Compound; Symmetry; System; Functional; Remark; Result
hydroxylated anatase TiO2(001), with 4.7 terminal OH per nm²; -; "surface Ti atom (bonded to 4 O, and to O of the adsorbate; 1.5 Å below the adsorbate-free surface's top heavy atom) beside the adsorbed product of the step OH* + EtOH → OEt* + H2O, coverage 0.78 per nm²"; PBEsol ΔSCF on r2SCAN+rVV10 geometries; "the real surface's full reconstruction is left out; the product may have lower forms; less sure for a transition metal in a compound"; Ti 2p3/2 CLS relative to the substrate component -0.28 eV
zincblende zinc selenide; F-43m, No. 216; Ga_Zn, charge +1; DFT-PBEsol; -; "gallium–selenium distance for the 4 closest selenium neighbors 2.43 Å; longitudinal force constant ΦL(Ga–Se) for the 4 Se atoms nearest to Ga 5.3 eV/Å²"
a-InGaZnO4 (cooling rate 3 K/ps); -; O atom (bonded to 3 In at 2.08 to 2.13 Å), defect-free, quenched sample 6; DFT-r2SCAN; "such values missed their lab check; a learned potential made the glass"; "electric quadrupole coupling constant C_Q of the O-17 nucleus 4.53 MHz; quadrupolar asymmetry 0.89"
the aqueous cleavage of the Si-O bond of Si(OSiH3)F2-OSiH3 (a cluster model of SiO2) by OH⁻; -; 2 further explicit waters, etchant at 1 mol/L, associative path; r2SCAN-D4/SMD//B3LYP-D4; this method missed its lab check; "ΔG_TS1 referenced to the separate reactants (Si–O bond making and H transfer, T = 25 °C) 19.9 kJ/mol; ΔG(INT) vs. separated reactants (adduct, 25 °C) -60.9 kJ/mol; Gibbs free energy of TS2 (Si–O bond cleavage) relative to the separated reactants at 25 °C -7.8 kJ/mol; Gibbs energy ΔG of the post-reactive complex relative to the reactants at infinite separation (25 °C) -55.2 kJ/mol"
amorphous In-Ga oxide (In:Ga = 1:2); -; "O atom (of a hydroxyl; neighbours Ga at 2.01 Å (which has 5 O), In at 2.20 Å (6 O); H at 0.973 Å; 0.97 Å from the defect) at interstitial H (charge -1; as a hydroxyl; nearest metals Ga at 2.4 Å, Ga at 2.6 Å, In at 2.7 Å, Ga at 2.9 Å and In at 2.9 Å)"; HSE06 ΔSCF on r2SCAN geometries; "a learned potential made the glass; metals trap two of the electrons, and in HSE06 such forms are almost never as stable as charge +1; includes a lasting rearrangement of the glass; without the cell's charged background, about 0.2 eV higher per unit of positive charge"; O 1s core-level shift (CLS) from the mean O binding energy in the pristine film 1.05 eV
amorphous InZnO_x (In/Zn = 1/2); -; "Zn atom (neighbours O at 1.94, 1.94 and 1.98 Å; H at 1.81 Å; nearest metal Zn at 2.73 Å; 1.81 Å from the defect) at an O vacancy holding one H (charge +1; as H on metal; the missing O was bonded to 4 Zn; nearest metals Zn at 1.9 Å, Zn at 1.9 Å, Zn at 2.0 Å, Zn at 2.5 Å and Zn at 3.5 Å)"; HSE06 ΔSCF on r2SCAN geometries; "not checked against measurements; a learned potential made the glass; without the cell's charged background, about 0.2 eV higher per unit of positive charge"; Zn 2p core-level shift (CLS) from the mean Zn binding energy in the pristine film 0.49 eV
rutile magnesium fluoride; P42/mnm, No. 136; Ru_i; DD-RSH-CAM; -; "closest ruthenium–fluorine distance, charge state +5 1.81 Å; closest ruthenium–fluorine distance, charge state +4 1.85 Å; closest ruthenium–fluorine distance, charge state +3 1.93 Å; closest ruthenium–fluorine distance, charge state +2 2.00 Å; closest ruthenium–fluorine distance, charge state +1 2.03 Å; closest ruthenium–fluorine distance, charge state 0 2.14 Å"
beta-Si3N4 (0001) surface, 6.0 NH2/nm² + 6.0 NH/nm²; -; "reaction N-MoF5* + N2H4 → N-MoF4(NHNH2)* + HF (co-reactant's ligand exchange; following N-H* + MoF6 → N-MoF5* + HF; the grafted Mo is bonded to one N of the surface; one surface proton has also moved), 1.50 nm² cell"; RPBE//r2SCAN+rVV10; "r2SCAN+rVV10 missed its lab check on barriers; a higher saddle may lie on the way; the saddle covers only a later part of the step; the saddle covers only part of the step"; ΔE‡_rev (adsorbed products) 0.52 eV
Ge(100)-(2×1) with one SH and one H on each dimer, all SH on the same side of the dimer row; -; etch step (*Ge)2(*GeH)Ge(SH) + HCl(g) → (*Ge)2GeCl(SH) + *GeH2 (HCl breaking the Ge-Ge dimer bond), at a site where one Ge atom starts bonded to S at 2.26, Ge at 2.45, Ge at 2.46, Ge at 2.50 Å, 1.28 nm² cell; rev-vdW-DF2//r2SCAN+rVV10; not checked against measurements; "E_ads before reaction (negative = bound) -0.31 eV; reaction energy relative to the separated reactants -0.29 eV"
reaction Ru(tmm)(CO)3* → Ru(tmm)(CO)2* + CO* on Al-terminated RuAl(100) precovered with 6.2 CH3 per nm²; -; 1.61 nm² cell, tmm: trimethylenemethane; RPBE//rev-vdW-DF2; DFT didn't follow the whole path; "saddle-point energy with respect to the gaseous reactant 3.92 eV; change in apparent activation energy relative to the clean surface, both measured from the gas phase 3.42 eV"
polar orthorhombic (Pca21) Hf0.5Zr0.5O2 with Ca on 3.12% of the cation sites and Ta on 6.25% of the cation sites; -; stress-free, one quasi-random Zr15Hf14Ta2CaO64 cell, single domain, axis 1 the long one and 3 along the polarization as counted from fluorite; DFT-r2SCAN; not checked against measurements; "piezoelectric strain constant d33 -1.6 pm/V; piezoelectric strain constant d31 -4.2 pm/V; piezoelectric strain constant d32 -2.2 pm/V; piezoelectric strain constant d15 -3.3 pm/V; piezoelectric strain constant d24 8.2 pm/V; effective piezoelectric coefficient d33,f of a clamped film along c -3.47 pm/V"
polar orthorhombic (Pca21) Hf0.25Zr0.75O2 with Mg on 3.12% of the cation sites and compensating vacancies on 1.56% of the O sites; -; stress-free, one quasi-random Zr24Hf7MgO63 cell, single domain, axis 1 the long one and 3 along the polarization as counted from fluorite; DFT-HSE06; not checked against measurements; "piezoelectric modulus e33 -1.23 C m⁻²; piezoelectric modulus e31 -1.83 C m⁻²; piezoelectric modulus e32 -1.64 C m⁻²; piezoelectric modulus e15 -0.31 C m⁻²; piezoelectric modulus e24 0.59 C m⁻²"
pristine Ag(111); -; ordered monolayer of the phosphonic acid C10H6F17O3P (R-PO(OH)2 → RPO3* + H2, R = 1H,1H,2H,2H-perfluorodecyl), 3.47 molecules per nm², 1 per cell; optB88-vdW on rev-vdW-DF2 geometries; "this kind of calculation missed its lab check; such changes were mostly too negative; noisy by about 0.05 eV"; ΔΦ 2.18 eV
H in place of one Mo atom in the top plane of the Mo(100) surface; -; H sits at the side of the vacancy, whose formation is included; BEEF-vdW on rescaled rev-vdW-DF2 geometries; "the same calculation in rev-vdW-DF2 missed its lab check on pure metals; metastable, as the impurity lies lower away from the site"; "ΔE_sub for H replacing Mo, gas-phase ½ H2 and solid Mo references 0.06 eV; impurity segregation energy, E(this site) − E(same site type 4.6 Å deep) -3.06 eV"
gaseous RhHF2; -; name: difluorohydridorhodium; G0W0@ωB97X-D3(BJ)//ωB97X-D3(BJ); not checked against measurements; "binding energy of the occupied level numbered 7 from the HOMO, degenerate sets counted once 14.5 eV; binding energy of the occupied level numbered 8 from the HOMO, degenerate sets counted once 14.7 eV; binding energy of the occupied level numbered 9 from the HOMO, degenerate sets counted once 14.8 eV; binding energy of the occupied level numbered 10 from the HOMO, degenerate sets counted once 14.9 eV; binding energy of the occupied level numbered 11 from the HOMO, degenerate sets counted once 15.1 eV; binding energy of the occupied level numbered 12 from the HOMO, degenerate sets counted once 15.2 eV"
bilayer of GaSe-type Ga2SSe (Se-Ga-Ga-S from the bottom) on GaSe-type Ga2SSe (S-Ga-Ga-Se from the bottom) in AbbA AbbA stacking; -; sites lettered from the bottom, anions in capitals; HSE06-D3(BJ) on r2SCAN+rVV10 geometries; "not checked against measurements; sensitive to the layer spacing, which this method didn't relax"; energy difference ΔE from the AbbA BccB stacking order 97.55 meV per unit cell